First-principles data

| formula | symmetry | system | theory | minimum C–F interatomic distance in charge state +5 [Å] | C off-site displacement, q = +5 [Å] | minimum C–F interatomic distance in charge state +3 [Å] | C off-site displacement, q = +3 [Å] | minimum C–F interatomic distance in charge state +2 [Å] | C off-site displacement, q = +2 [Å] |
|---|---|---|---|---|---|---|---|---|---|
| CaF2 | Fm-3m | C on F's site | DD-RSH-CAM | 1.29 | 1.89 | 1.38 | 0.43 | 1.39 | 0.34 |